Within r2SCAN, monoclinic InGaAl₄P₆ (Cm) (remark: doubtful: it includes the strain energy of another functional's geometry) is found to have an E_mix (ref. GaAl₂P₃ and InAl₂P₃, both Imm2) of 3.892 meV/atom.